Simulation summary

DFT-PBEsol run on BaLaCuS3 [P21/m] finished: wavenumber of the lowest-lying optical phonon at the Brillouin zone centre (negative if imaginary) = 48.05 cm^-1